Calculated properties

Calculations on GaAl$_{4}$As$_{4}$Sb [Cm, monoclinic] with LAK yield a directionally averaged hole effective mass (harmonic mean) of 0.282 m0.
With DFT-LDA, we obtain for a neutral S-on-Se antisite defect in a sheet of Sn$_{3}$S$_{4}$Se$_{2}$ (36-atom cell) a computed largest spacing between adjacent energy levels near the Fermi level of 1.133 eV and a computed energy of the lowest unoccupied state relative to the highest occupied state of 1.133 eV.
Calculations on the (11-20) surface of Mg2Zn3S4Te [R3m] (5.9 Å film) with r²SCAN+rVV10 (remark: doubtful: it includes the strain energy of another functional's geometry) yield an E$_{surf}$ of 0.52 J/m2.
Calculations on Si substituting for Ga in W2Rh9Ga [P4/mmm] (1 in 4) with BEEF-vdW (remark: doubtful: it includes the strain energy of another functional's geometry) yield a substitution energy of -0.14 eV.